Li2BaSiTe4 [I-42m], neutral silicon on the lithium site, 32-atom cell, from the pure elements
functional: TM
remark: doubtful: it includes the strain energy of another functional's geometry
formation energy: 3.6 eV

Hf2Ga2Al [Fdd2], neutral aluminum on the hafnium site, 30-atom cell, from the pure elements
functional: GGA-PBEsol
formation energy: 2.1 eV

ordered Sn0.75Ge0.25O2 [Cm], neutral tin vacancy (site 1 of 3), 36-atom cell, from the pure elements
functional: r²SCAN
formation energy: 12.0 eV

TaW [P-1], neutral tungsten vacancy (site 3 of 4), 32-atom cell, W-rich
functional: GGA-PBEsol
formation energy: 4.0 eV

Sr2MgAu3Al4 [P-4m2], neutral gold vacancy (4-fold site), 30-atom cell, from the pure elements
functional: SevenNet-0 (machine-learned potential)
formation energy: 2.3 eV

K4W2OCl10 [I4/mmm], neutral potassium vacancy (10-fold site), 34-atom cell, from the pure elements
functional: PET-OMAD-S (machine-learned potential)
formation energy: 2.5 eV

Ba2Pd6BAs [C2/m], neutral palladium vacancy, 30-atom cell, from the pure elements
functional: GGA-PBEsol
formation energy: 1.0 eV

Si2Se, neutral silicon vacancy (next to 4 Si) in a sheet, 24-atom cell, Se-rich
functional: r²SCAN
formation energy: 2.2 eV

ordered RuCl2.5I0.5 [Amm2], neutral xenon interstitial defect, 32-atom cell, from the pure elements
functional: optB86b-vdW
remark: doubtful: it includes the strain energy of another functional's geometry
formation energy: 2.6 eV

Nb2VCN2 [P3m1], neutral V vacancy (next to 3 C and 3 N), 48-atom cell, from the pure elements
functional: r2SCAN+rVV10
remark: doubtful: it includes the strain energy of another functional's geometry
formation energy: 4.1 eV

Rb2LiAlH6 [P-3m1], neutral fluorine interstitial defect, 60-atom cell, from the pure elements
functional: r²SCAN
formation energy: -3.3 eV

Y4CNO2 [I4/mmm], neutral nitrogen on the carbon site, 32-atom cell, from the pure elements
functional: DFT-LDA
remark: doubtful: it includes the strain energy of another functional's geometry
formation energy: -3.3 eV